DFT results

[DFT-r2SCAN] niobium disilicide (NbSi₂) (space group #180), C40 phase, under uniaxial tensile stress along [0001] (remark: past the first instability in r2SCAN): transverse strain ε⊥ orthogonal to [2-1-10] and the load under an applied tensile strain of 17.5% = -2.5 %, transverse strain ε⊥ orthogonal to [2-1-10] and the load under an applied tensile strain of 20% = -2.8 %, transverse strain ε⊥ orthogonal to [2-1-10] and the load under an applied tensile strain of 22.5% = -3.1 %